Computed values

InGa2AlSb4 [Pmm2], -2.4% biaxial strain in the (001) plane, other dimensions held by mBJ -> calculated minimum direct band gap 1.100 eV
monoclinic MgSiO₃ [No. 12] by DFT-PBEsol -> calculated minimum direct band gap 4.602 eV; vs experiment: MgSiO3 (enstatite, Pbca): band gap = 8.8 eV (300 K, normal-incidence specular reflectance)